Calculated properties

r²SCAN+rVV10 gives MgGa2SnAs4 in I-42m an average frequency weighted by the Mg partial VDOS of 264 cm⁻¹, an average frequency weighted by the Ga partial VDOS of 166 cm⁻¹, an average frequency weighted by the Sn partial VDOS of 139 cm⁻¹ and an average frequency weighted by the As partial VDOS of 172 cm⁻¹.
r2SCAN gives SiZr<sub>3</sub> in P4<sub>2</sub>/n an average frequency weighted by the Zr partial VDOS of 146 cm⁻¹ and an average frequency weighted by the Si partial VDOS of 296 cm⁻¹.
r²SCAN+rVV10 gives Ca<sub>2</sub>MgSn<sub>3</sub>Te<sub>6</sub> in C2/m an average frequency weighted by the Ca partial VDOS of 160 cm⁻¹, an average frequency weighted by the Mg partial VDOS of 145 cm⁻¹, an average frequency weighted by the Sn partial VDOS of 74 cm⁻¹ and an average frequency weighted by the Te partial VDOS of 85 cm⁻¹.
r²SCAN+U predicts that Ca2Fe2O7 in Imma has a DOS-weighted average phonon frequency ω<sub>av</sub> of 343 cm⁻¹, a Debye temperature from the mean phonon frequency of 659 K, a widest gap in the phonon density of states of 0 cm⁻¹, a zero-point vibrational energy of 63.9 meV per atom and a specific heat capacity at constant volume c<sub>V</sub> (T = 298 K) of 0.707 J g⁻¹ K⁻¹.
r²SCAN+rVV10 gives 2H-Se<sub>2</sub>W an average frequency weighted by the W partial VDOS of 166 cm⁻¹ and an average frequency weighted by the Se partial VDOS of 202 cm⁻¹.
r²SCAN+rVV10 predicts that F<sub>12</sub>Ge<sub>5</sub> in P2<sub>1</sub>/c has an average frequency weighted by the Ge partial VDOS of 186 cm⁻¹ and an average frequency weighted by the F partial VDOS of 288 cm⁻¹.
r2SCAN predicts that HfN<sub>2</sub>Zn in P3m1 has an average frequency weighted by the Zn partial VDOS of 166 cm⁻¹, an average frequency weighted by the Hf partial VDOS of 147 cm⁻¹ and an average frequency weighted by the N partial VDOS of 515 cm⁻¹.
r2SCAN predicts that AgS<sub>4</sub>ScTi in Imma has a DOS-weighted average phonon frequency ω<sub>av</sub> of 207 cm⁻¹, a Debye temperature from the mean phonon frequency of 396 K, a zero-point vibrational energy of 38.4 meV per atom and a specific heat capacity at constant volume c<sub>V</sub> (T = 298 K) of 0.482 J g⁻¹ K⁻¹.
r2SCAN gives Ta3Sb(PO4)6 in R3 an average frequency weighted by the Ta partial VDOS of 186 cm⁻¹, an average frequency weighted by the Sb partial VDOS of 134 cm⁻¹, an average frequency weighted by the P partial VDOS of 648 cm⁻¹ and an average frequency weighted by the O partial VDOS of 506 cm⁻¹.
r2SCAN predicts that CrO<sub>5</sub>Se in P-1 has an average frequency weighted by the Cr partial VDOS of 314 cm⁻¹, an average frequency weighted by the Se partial VDOS of 338 cm⁻¹ and an average frequency weighted by the O partial VDOS of 451 cm⁻¹.
r2SCAN gives Sc2CO in R-3m an average frequency weighted by the Sc partial VDOS of 269 cm⁻¹, an average frequency weighted by the C partial VDOS of 542 cm⁻¹ and an average frequency weighted by the O partial VDOS of 344 cm⁻¹.
r²SCAN+U predicts that La2MgVO6 in P21/c has an average frequency weighted by the La partial VDOS of 126 cm⁻¹, an average frequency weighted by the Mg partial VDOS of 357 cm⁻¹, an average frequency weighted by the V partial VDOS of 322 cm⁻¹ and an average frequency weighted by the O partial VDOS of 396 cm⁻¹.